- reaction Co(EtCp)* → Co(cyclo[C(CHCH3)CHCHCHCH])* + H* on Co/Si-terminated CoSi2(110): r²SCAN+rVV10//rev-vdW-DF2 (remark: this method puts whole depositions too far uphill; the surface itself rearranges) surface reaction energy ΔE, each adsorbate in its own cell -0.12 eV
- reaction Ir(MeCp)(chd)* → Ir(chd)* + (MeCp)* on Ir(100), chd: 1,3-cyclohexadiene: RPBE//rev-vdW-DF2 (remark: this method puts whole depositions too far uphill; an adsorbate's ring lies on the surface, and has nearly left its metal) surface reaction energy ΔE, each adsorbate in its own cell -1.43 eV
- SiO2 in a low-density amorphous state, reaction Si-O + HCl → Si-Cl + H-O of one molecule with one Si-O bond, one site picked for a low-lying product, d(Si–O) = 1.64 Å, ∠Si–O–Si = 134°, attacked Si bound to 4 O, leaving O to 2 Si: r²SCAN on r²SCAN+rVV10 geometries (remark: the same calculation in r2SCAN+rVV10 missed its lab check on reaction energies; the glass is a bond-switching model) ΔE_rxn (vs. free molecule + empty glass, negative = favourable) -0.05 eV
- reaction Rh(C2H4)(Cp)* → Rh(Cp)* + C2H4* on Rh(100): RPBE//rev-vdW-DF2 (remark: this method puts whole depositions too far uphill; a bond is so stretched that an adsorbate may be little more than its pieces; a pose with a barely broken bond is lower) surface reaction energy ΔE, each adsorbate in its own cell -0.54 eV
- reaction Zr(C2H5)CpCl2* + H* → ZrCpCl2* + C2H6* on Al-terminated D023-ZrAl3(110): RPBE//rev-vdW-DF2 (remark: this method puts whole depositions too far uphill; a bond is so stretched that an adsorbate may be little more than its pieces) surface reaction energy ΔE, each adsorbate in its own cell -1.20 eV
- Al(C2H5)2* dissociating to Al(C2H5)* + C2H5* on Al/Cu-terminated θ-CuAl2 (101): RPBE//rev-vdW-DF2 (remark: this method puts whole depositions too far uphill) surface reaction energy ΔE, each adsorbate in its own cell -0.20 eV
- bare Ge(100)-p(2×2), buckled-dimer reconstruction, reaction AlMe2* → AlMe* + Me* (further dissociation; following AlMe3 → AlMe2* + Me*; the grafted Al is bonded to two Ge of the surface), 1.28 nm² simulation cell: r²SCAN+rVV10 (remark: not checked against measurements) energy change of the reaction -0.26 eV, reaction energy to the product, at the best site found -0.58 eV
- Al(C2H5)3* + CuI* → Al(C2H5)3I* + Cu* reaction on η2-phase CuAl(001) (Al/Cu-terminated, b < c < a): r²SCAN+rVV10//rev-vdW-DF2 (remark: this method puts whole depositions too far uphill) surface reaction energy ΔE, each adsorbate in its own cell 0.90 eV
- H-Si(110) surface with each top Si atom singly terminated, etch step (*Si)(*SiH)SiF2 + F2(g) → (*SiH)SiF3 + *SiF (F2 breaking the Si-Si back bond; once the site has reacted with 1 HF), lateral cell size: 1.25 nm²: HSE06-D3(BJ)//r²SCAN+rVV10 (remark: not checked against measurements) ΔE (separated reactants → product) -8.28 eV
- elementary step CH3OH* → CH3* + OH* over Mo(321) in the presence of 1.2 preadsorbed C6H6 species per nm², periodic surface cell of 1.67 square nanometres: optB88-vdW//rev-vdW-DF2 (remark: not checked against measurements) surface reaction energy ΔE, each adsorbate in its own cell -2.24 eV
- reaction Ru(chd)(CO)2* → Ru(CO)2* + chd* on Al/Ru-terminated RuAl(110), chd: 1,3-cyclohexadiene: rev-vdW-DF2 (remark: this method puts whole depositions too far uphill) surface reaction energy ΔE, each adsorbate in its own cell 0.00 eV
- reaction Sc(cyclo[CCHCHCHCH])CpCl* → ScCpCl* + cyclo[CCHCHCHCH]* on Sc/Si-terminated ScSi(010) (axes c < a < b): rev-vdW-DF2 (remark: this method puts whole depositions too far uphill) surface reaction energy ΔE, each adsorbate in its own cell 0.98 eV
- the reaction CH3CH* → CH3* + CH* on Hf/N-terminated HfN(100): optB88-vdW//rev-vdW-DF2 (remark: not checked against measurements) surface reaction energy ΔE, each adsorbate in its own cell 0.26 eV
- BPSG oxide with atomic ratios B/Si = 3/14 and P/Si = 2/14 (simulation cell Si28B6P4O75), reaction B-O + HBr → B-Br + H-O of one molecule with one B-O bond, single representative site, bond length 1.38 Å, bond angle 142° at the leaving O, nearest neighbors 3 O for the attacked B and 1 B and 1 P for the leaving O: rev-vdW-DF2 on r²SCAN+rVV10 geometries (remark: the same calculation in r2SCAN+rVV10 missed its lab check on reaction energies; the glass is a bond-switching model) ΔE_rxn (vs. free molecule + empty glass, negative = favourable) 0.92 eV
- 2×1-reconstructed Ge(001), otherwise H-terminated, reaction I* + H* → HI(g) (recombinative desorption) at the two atoms of one dimer (Ge-I and Sn-H), 2.56 nm² simulation cell: rev-vdW-DF2//r²SCAN+rVV10 (remark: not checked against measurements) ΔE_rxn (separated products) 1.65 eV, reaction energy to the adsorbed products, before desorption 1.23 eV, E_des of the gaseous product 0.42 eV
- loss of one H atom from adsorbed CH3C(CH2)NH2 to the Pt(111) surface, leaving CH3C(CH)NH2* and H*: RPBE//rev-vdW-DF2 (remark: not checked against measurements) surface reaction energy ΔE, each adsorbate in its own cell 0.28 eV
- elementary step AlClF2* + * → AlClF* + F* on Ni2Al3(10-11) with Al termination: rev-vdW-DF2 (remark: this method puts whole depositions too far uphill) surface reaction energy ΔE, each adsorbate in its own cell 0.34 eV
- SiH2I2* → SiHI2* + H* on the Ni-terminated δ-Ni2Si(100) surface (b < a < c setting) with 13.4 Si/nm² preadsorbed, periodic surface cell of 1.05 square nanometres: RPBE//rev-vdW-DF2 (remark: not checked against measurements; the surface itself rearranges) surface reaction energy ΔE, each adsorbate in its own cell -1.47 eV
- reaction TaH(Cp)* → TaH* + (Cp)* on N-terminated ε-TaN(10-11): rev-vdW-DF2 (remark: this method puts whole depositions too far uphill) surface reaction energy ΔE, each adsorbate in its own cell 1.07 eV
- (100) surface of Si0.5Ge0.5 in the 2×1 reconstruction with one Cl at each end of every dimer, etch step (*Ge)(*Si)SiCl2 + HCl(g) → (*Ge)SiCl3 + *SiH (HCl breaking the Si-Si back bond; once the site has reacted with 1 HCl), lateral cell size: 1.22 nm²: RPBE//r²SCAN+rVV10 (remark: not checked against measurements; includes the strain of a crowded layer; one random arrangement of the alloy; other bonds change too) ΔE (separated reactants → product) -0.03 eV